{"compound": "aqueous-phase Si–N bond cleavage by H2O, assisted by H3PO4, at the SiF2-NH linkage of the ring SiF2NH(SiH2NH)3 (cluster model of silicon nitride)", "system": "3 further explicit waters, etchant at 1 mol/L, associative path", "method": "r²SCAN-D4/SMD//B3LYP-D4", "remark": "this method missed its lab check", "G(Int7, adduct) − G(separated reactants) at 25 °C [kJ mol⁻¹]": 2.7, "Gibbs energy of the eighth transition state relative to the separated reactants (H transfer, 25 °C) [kJ/mol]": 1.2, "Gibbs energy of the eighth intermediate relative to the separated reactants (adduct, 25 °C) [kJ/mol]": -6.9, "Gibbs energy of the ninth transition state relative to the separated reactants (Si-N breaks, 25 °C) [kJ/mol]": 13.3, "Gibbs free energy change from the separated reactants to the product complex at 25 °C [kJ mol⁻¹]": -43.3}
{"compound": "amorphous InGaZnO4 of low density (5.24 g/cm³)", "system": "O atom (of a hydroxyl; neighbours Zn at 1.90 Å (which has 4 O), In at 2.14 Å (5 O); H at 0.972 Å; 0.97 Å from the defect) at interstitial H (charge +1; as a hydroxyl; nearest metals Zn at 2.5 Å, In at 2.7 Å, Zn at 3.0 Å, Zn at 3.1 Å and Ga at 3.4 Å)", "method": "HSE06 on r²SCAN geometries", "remark": "such values missed their lab check; a learned potential made the glass; includes a lasting rearrangement of the glass", "electric quadrupole coupling constant C_Q of the O-17 nucleus [MHz]": 7.41, "EFG asymmetry parameter η": 0.67}
{"compound": "amorphous In-Zn-O with In:Zn = 1:2", "system": "O atom (neighbours Zn at 1.97 Å (which has 4 O), Zn at 1.98 Å (4 O), Zn at 2.00 Å (4 O), Zn at 2.02 Å (4 O)), defect-free, quenched sample 1, 1 eV broadening, energy scale calibrated to ZnO's measured peak", "method": "LAK with a full core hole on r²SCAN geometries", "remark": "not checked against measurements; a learned potential made the glass", "O K-edge σ_abs at peak 1 of 2 [Mb]": 1.08, "peak absorption cross section at the oxygen K edge (2nd peak out of 2) [Mb]": 1.12}
{"compound": "an O vacancy near the interface of amorphous HfO2 on monolayer MoS2", "system": "6.1 Å into the amorphous HfO2 from interface 2, at a site bonded to 3 Hf", "method": "TASK", "remark": "one site in one model; not converged with the cell's size; a lower structure may be missing; the same calculation in HSE06 missed its lab check", "effective U for charge state +1 [eV]": -0.70}
{"compound": "GaAl3P4", "space_group": "P-43m", "system": "Na on Al's site, an ordered alloy", "method": "r²SCAN with HSE06 band edges", "max. stable charge state q [e]": 1, "lowest thermodynamically stable charge state [e]": -2}
{"compound": "near-interface Ga dangling bond with three N back-bonds at SiO2 on both polar faces of Al0.25Ga0.75N", "system": "0.6 Å into the Al0.25Ga0.75N from interface 1, the metal face, (0001), of Al0.25Ga0.75N against SiO2, total charge 0, reaction: among the atoms of Ga• + H2O, a step that breaks Ga-O and O-H and forms Al-O, Ga-H, Ga-O and Ga-O", "method": "HISS", "remark": "one path at one site in one model; an end point may not be fully relaxed; may include a change elsewhere in the stack; the reactants have a lower arrangement; not checked against measurements", "energy of the initial state with respect to the neutral dangling bond plus free H2O [eV]": -1.56}
{"compound": "elementary reaction cyclo[CH2CH2CH2CH2CH2CH2]_ads → cyclo[CH2CH2CH2CH2CH2CH]_ads + H_ads over Mo/Si-terminated tetragonal-phase MoSi2(110)", "method": "rev-vdW-DF2", "length of the breaking C-H bond in the transition state [Å]": 1.77, "modulus of the imaginary harmonic frequency of the transition structure on a rigid slab [cm-1]": 530, "net Bader charge of the adsorbate at the transition state [e]": -0.52, "ΔZPE‡ (forward) [eV]": -0.15}
{"compound": "MgZn7Se8", "space_group": "F-43m", "system": "Hf substitutional on Mg (Hf_Mg), an ordered alloy", "method": "r²SCAN with HSE06 band edges", "remark": "a further charge may be stable", "max. stable charge state q [e]": 2, "lowest thermodynamically stable charge state [e]": 0.00}